Calculated properties

When Cs2 O4 P1 Tl1 (Imm2) is calculated with MGGAC, the median energy of the optical transitions is 10.77 eV.